As₂FeO₆ (space group C2/m) / r2SCAN+U / energy of formation: -1.50 eV per atom
Ge₂K₆O₇ (space group P2₁/c) / DFT-r2SCAN / energy of formation: -1.88 eV per atom
CsH₃Li₂O₃ (space group P2₁/m) / DFT-r2SCAN / energy of formation: -1.58 eV per atom
B₄KLi₃O₈ (space group R3̄) / DFT-r2SCAN / energy of formation: -2.54 eV per atom
LaNiIrO6 (space group P312) / r2SCAN+U / energy of formation: -1.72 eV per atom
K2NiF4-type F₄FeK₂ / r2SCAN+U / energy of formation: -2.84 eV per atom
Bi₂F₄O (space group C2/c) / r2SCAN+rVV10 / energy of formation: -2.40 eV per atom
La₁₁O₃₆V₁₂ (space group P1) / r2SCAN+U / energy of formation: -3.21 eV per atom
Mg₂O₈Ta₂V (space group C2/c) / r2SCAN+U / energy of formation: -3.04 eV per atom
HoOCl (space group P4/nmm) / DFT-r2SCAN / energy of formation: -3.47 eV per atom [observed: formation enthalpy = -991 kJ/mol (298 K)]
MnO₆TeY (space group C2/c) / r2SCAN+U / energy of formation: -2.28 eV per atom
AsSeTb (space group Pnma) / DFT-r2SCAN / energy of formation: -1.69 eV per atom
BaCoN₃ (space group C2/m) / DFT-r2SCAN / energy of formation: -0.41 eV per atom
BaN₆ (space group P2₁/m) / DFT-r2SCAN / energy of formation: -0.23 eV per atom [observed: formation enthalpy = -5.3 kcal/mol]
La₄MnOS₆ (space group P6₃mc) / DFT-r2SCAN / energy of formation: -2.47 eV per atom
Ca₃N₈O₆P₆ (space group P3̄) / DFT-r2SCAN / energy of formation: -1.72 eV per atom